[DFT (PBEsol)] SrMnPt (Imma, #74) (remark: not the ground state): mass per unit volume = 9.522 g/cm³, mean distance to the closest neighbouring atom = 2.873 angstrom, cell length a = 5.435 angstrom, b = 5.693 angstrom, c-axis lattice parameter = 7.613 angstrom, average distance from the Mn site to its 6 nearest neighbors = 2.731 angstrom
[DFT (LDA)] RbNaPb2F6 (P4/mmm, #123): mass per unit volume = 5.587 g/cm³, mean distance to the closest neighbouring atom = 2.428 angstrom, cell length a = 4.357 angstrom, c-axis lattice parameter = 9.972 angstrom, average distance from the F site to its 2 nearest neighbors = 2.349 angstrom
[DFT (PBE)] MgO: mass per unit volume = 3.495 g/cm³, mean distance to the closest neighbouring atom = 2.123 angstrom, cell length a = 4.247 angstrom, d_min(Mg–any atom) = 2.123 angstrom; vs lab value: density 3.6 g/cm³ (periclase, specific gravity), a = 4.213 Å (face-centred cubic)
[DFT (PBE)] Si (Ia-3, #206): mass per unit volume = 2.518 g/cm³, mean distance to the closest neighbouring atom = 2.341 angstrom, cell length a = 6.667 angstrom, d_min(Si–any atom) = 2.341 angstrom; vs lab value: density 2.559 g/cm³ (Si-III (gamma), cubic, metastable, after pressure release), a = 6.636 Å (Si-III (BC8), metastable, recovered to ambient pressure)
[rev-vdW-DF2] VWSe2S2 (P3m1, #156): mass per unit volume = 6.766 g/cm³, mean distance to the closest neighbouring atom = 2.430 angstrom, cell length a = 3.248 angstrom, c-axis lattice parameter = 12.27 angstrom, average distance from the W site to its 6 nearest neighbors = 2.496 angstrom
[PBE+D3(BJ)] ZrSSe (P3m1, #156): mass per unit volume = 4.851 g/cm³, mean distance to the closest neighbouring atom = 2.598 angstrom, cell length a = 3.685 angstrom, c-axis lattice parameter = 5.886 angstrom, average distance from the Zr site to its 6 nearest neighbors = 2.622 angstrom
[DFT (PBEsol)] fcc Co: mass per unit volume = 9.409 g/cm³, mean distance to the closest neighbouring atom = 2.450 angstrom, cell length a = 3.465 angstrom, average distance from the Co site to its 12 nearest neighbors = 2.450 angstrom; vs lab value: density 8.7 g/cm³ (β, 293 K), a = 3.552 Å (fcc, 298 K, metastable phase)
[DFT (PBE)] HfNiAl (P-62m, #189): mass per unit volume = 9.306 g/cm³, mean distance to the closest neighbouring atom = 2.570 angstrom, cell length a = 6.883 angstrom, c-axis lattice parameter = 3.446 angstrom, average distance from the Hf site to its 11 nearest neighbors = 2.859 angstrom
[DFT (PBEsol)] Zr3Mo2VN6 (P3m1, #156): mass per unit volume = 7.781 g/cm³, mean distance to the closest neighbouring atom = 2.183 angstrom, cell length a = 2.945 angstrom, c-axis lattice parameter = 17.06 angstrom, average distance from the V site to its 6 nearest neighbors = 2.095 angstrom
[rev-vdW-DF2] GaB3N2As2 (Pmm2, #25): mass per unit volume = 4.164 g/cm³, mean distance to the closest neighbouring atom = 1.639 angstrom, cell length a = 3.172 angstrom, b = 6.385 angstrom, c-axis lattice parameter = 5.514 angstrom, average distance from the Ga site to its 2 nearest neighbors = 1.811 angstrom
[DFT (PBE)] Ga2ScInN4 (R3m): mass per unit volume = 6.696 g/cm³, mean distance to the closest neighbouring atom = 2.205 angstrom, cell length a = 3.157 angstrom, c-axis lattice parameter = 30.62 angstrom, average distance from the Ga site to its 6 nearest neighbors = 2.185 angstrom
[DFT (PBEsol)] ScIn3N4 (Pm-3m, #221), under biaxial strain of -1.5% in the (001) plane: mass per unit volume = 7.662 g/cm³, mean distance to the closest neighbouring atom = 2.272 angstrom, shortest N–neighbor distance in the first coordination shell = 2.272 angstrom, longest N bond length in the first coordination shell = 2.338 angstrom, out-of-plane strain ε_⊥ for the (001) orientation = 1.349 %